Computed values

We ran r2SCAN on the Σ99 (771)[1-10] symmetric tilt grain boundary in fcc Ir and found that its shortest Ir–Ir interatomic distance is 2.40 Å.